Simulation summary

H2O2 adsorbed on fluorinated bixbyite Y2O3(111), with 3.1 bridging F per nm², coverage 0.52 per nm², intact / r²SCAN+rVV10 (remark: at best metastable, as a reacted form is lower in r2SCAN+rVV10) / closest bonding distance of adsorbate O to surface Y 2.43 angstrom / d_min(H···F) for O-H···F hydrogen bonds donated by the adsorbate 1.65 angstrom / largest O-H bond length change, adsorbed minus free molecule 0.045 angstrom / maximum change in O–O bond length upon adsorption 0.010 angstrom